Computed values

Q: What does r2SCAN give for Y3IrCu3 (C2/m, monoclinic)?
A: The width of the hyperbolic region is 0.00 eV and the mean ε2 over 800–2500 nm (interband only, no Drude term) is 37.

Task: estimate the r2SCAN+rVV10 result for CaRhBi2 (P4/nmm, tetragonal).
Answer: width of the hyperbolic region 0.50 eV and mean ε2 over 800–2500 nm (interband only, no Drude term) 28

Task: estimate the r2SCAN result for Pt3Zn7 (C2/m, monoclinic).
Answer: width of the hyperbolic region 0.00 eV and mean ε2 over 800–2500 nm (interband only, no Drude term) 35

Task: estimate the r2SCAN result for Ag3IF3 (C2/m, monoclinic).
Answer: width of the hyperbolic region 1.21 eV and mean ε2 over 800–2500 nm (interband only, no Drude term) 4.8